Simulation summary

When the reaction C2H5* + H2 → C2H6 + H* at a full inhibitor layer of iodoethane (bound by EtI → C2H5* + I*; 2.6 per nm²) on clean Mo(110) surface (lateral cell area: 1.54 nm²) is calculated with optB88-vdW//r²SCAN+rVV10 (remark: r2SCAN+rVV10 missed its lab check on layers' densities and losses), the reaction energy (from the separated reactants to the adsorbed products) is -0.86 eV, the reaction energy (from the separated reactants to the separated products) is -0.50 eV and the desorption energy of the gaseous product is 0.36 eV. We ran rev-vdW-DF2//r²SCAN+rVV10 on the reaction [C2H5O]* + HfCl4 → Cl* + [C2H5O]HfCl3 at a full inhibitor layer of ethanol (bound by EtOH → C2H5O* + ½ H2; 7.8 per nm²), less one molecule per cell, on bare cubic TaN(100), distorted (1.54 nm² cell) (remark: not checked against measurements; its electronic state is in doubt; the ideal slab's distortion is peculiar to this cell) and found that its reaction energy (from the separated reactants to the separated products) is -0.13 eV. We ran transition-state theory on r²SCAN+rVV10 on the reaction [C4H9S]* + MoCl5 → Cl* + [C4H9S]MoCl4 at a full inhibitor layer of butanethiol (bound by BuSH + OH* → C4H9S* + H2O; 3.8 per nm²), less one molecule per cell, on Ru(0001) surface covered by disordered RuO2 with 3.8 OH/nm² (Ru native-oxide model) (1.57 nm² periodic slab, gas held at 10 Pa) (remark: not checked against measurements; from a constrained structure, not a true saddle; its electronic state is in doubt; one patch of a glass that a learned potential made; the adsorbed precursor is ionized, so this holds only at about one per cell; the reference layer relaxed to a lower form; with estimated vibrations) and found that its log10 of the net rate per site in s⁻¹, ignoring competing reactions (250 °C) is 2.5, its log10 of the net rate per site in s⁻¹, ignoring competing reactions (400 °C) is 3.1 and its log10 of the net rate per site in s⁻¹, ignoring competing reactions (550 °C) is 2.9. We ran transition-state theory on rev-vdW-DF2//r²SCAN+rVV10 on tetrakis(dimethylamido)hafnium adsorbed on a full inhibitor layer of aniline (bound by aniline → C6H6N* + H*; 3.6 per nm²), less one molecule per cell, on CoSi2(111) terminating in a Si-Co-Si sandwich layer, without adsorbates (1.10 nm² periodic slab, gas held at 10 Pa) (remark: not checked against measurements; with estimated vibrations) and found that its log10 of the equilibrium fractional coverage by the intact molecule, ignoring reactions (250 °C) is -8.2. We ran r²SCAN+rVV10 on the reaction TaCl5 → TaCl4* + Cl* at a full inhibitor layer of butanethiol (bound by BuSH → C4H9S* + ½ H2; 5.7 per nm²) on clean Ru(0001) surface (lateral cell area: 1.57 nm²) (remark: an unconfirmed saddle; the inhibitors move aside, over an unknown barrier) and found that its Bader charge of the reacting Ta atom at the transition state is 2.11 e and its Bader charge of the reacting Cl atom at the transition state is -0.56 e. We ran optB88-vdW//r²SCAN+rVV10 on the reaction [C8H18O3P]* + Ru(tmm)(CO)3 → [C8H18O3P]Ru(tmm)(CO)2* + CO (Ru(tmm)(CO)3 = tricarbonyl(trimethylenemethane)ruthenium) at a full inhibitor layer of octylphosphonic acid (bound by OctPO3H2 → PC8H18O3* + ½ H2; 5.0 per nm²), less one molecule per cell, on clean TiN(100) surface (lateral cell area: 1.78 nm²) (remark: not checked against measurements; from a constrained structure, not a true saddle; its electronic state is in doubt) and found that its activation barrier (from the adsorbed state) is 3.95 eV. We ran transition-state theory on rev-vdW-DF2//r²SCAN+rVV10 on the reaction O-H* + Ru(EtCp)2 → O-Ru(EtCp)* + EtCpH (Ru(EtCp)2 = bis(ethylcyclopentadienyl)ruthenium) at a full inhibitor layer of (dimethylamino)trimethylsilane (bound by SiMe3(NMe2) + H* → SiC3H9* + C2H7N; 2.7 per nm²), less one molecule per cell, on amorphous MoO3 with 4.1 OH per nm² (a model of molybdenum's native oxide) (1.46 nm² cell, gas at 10 Pa) (remark: not checked against measurements; one patch of a glass that a learned potential made; with estimated vibrations) and found that its Arrhenius activation energy of desorption of the gaseous product (250 °C) is 1.33 eV and its log10 of the rate constant of desorption of the gaseous product in s⁻¹ (250 °C) is 5.8. When the reaction O-H* + ZnEt2 → O-ZnEt* + C2H6 (ZnEt2 = diethylzinc) at a full inhibitor layer of aniline (bound by aniline + OH* → C6H6N* + H2O; 4.5 per nm²) on amorphous Al2O3 film surface with an areal OH density of 7.2/nm² (lateral cell area: 1.11 nm²) is calculated with ωB97M-V//r²SCAN+rVV10 (remark: not checked against measurements; one patch of a glass that a learned potential made; the slab has a lower form), the transition-state energy (relative to the separated reactants) is 1.37 eV, the activation barrier (from the adsorbed state) is 1.91 eV, the shift of the transition-state energy by the inhibitor (inhibited less uninhibited surface, each at its best site) is 1.94 eV, the reaction energy (from the separated reactants to the adsorbed products) is -1.35 eV and the reaction energy (from the separated reactants to the separated products) is -1.10 eV.